Computed values

Calculations on ZrNb2C [Cmmm] with PET-OMat-S (machine-learned potential) yield an E_form of -0.39 eV atom⁻¹.
Calculations on MgZn3Te4 [Pm] with HSE06 yield an E_form of -0.71 eV atom⁻¹.
With PBEsol, we obtain for tetragonal ZnZr2Ti [P4/mmm] (remark: doubtful: it relaxed to a cell whose proportions differ from the given one's by over 8%) an E_form of -0.12 eV atom⁻¹.
With HSE06, we obtain for ScAsO3 [R3m] (remark: doubtful: it includes the strain energy of another functional's geometry) an E_form of -2.46 eV atom⁻¹.
With HSE06, we obtain for cubic PdIn2 [Fm-3m] (remark: doubtful: it includes the strain energy of another functional's geometry) an E_form of -0.54 eV atom⁻¹.
Calculations on tetragonal Al2BP2As [I-4m2] with r2SCAN yield an E_form of -0.35 eV atom⁻¹.
With r2SCAN, we obtain for tetragonal Na2TiWN4 [I-4] an E_form of -0.96 eV atom⁻¹.
Calculations on tetragonal TiPd6In [P4/mmm] with PET-OMat-S (machine-learned potential) yield an E_form of -0.58 eV atom⁻¹.
Calculations on BaMg2O3 [Immm] with LDA yield an E_form of -3.02 eV atom⁻¹.
With rev-vdW-DF2, we obtain for rhombohedral TlGaF6 [R-3] (remark: doubtful: it includes the strain energy of another functional's geometry) an E_form of -2.26 eV atom⁻¹.
Calculations on tetragonal NiAu3 [P4/mmm] with HSE06 yield an E_form of 0.09 eV atom⁻¹.
With PBEsol, we obtain for MgTiGa2 [P4/mmm] an E_form of -0.35 eV atom⁻¹.